Simulation summary

hybrid DFT (HSE06) gives Cr on B's site in BN (F-43m) (charge -1, spin 2, about Cs symmetry, nucleus: B with 4 N at 1.51 to 1.59 Å, 2.58 Å from the atom with the most spin, mean of 4 alike) (remark: in a test radical the isotropic part was over 25% off the all-electron value) an isotropic ¹¹B hyperfine coupling constant of 3.08 MHz and a ¹¹B anisotropic hyperfine constant b (A∥ = a + 2b) of 1.25 MHz.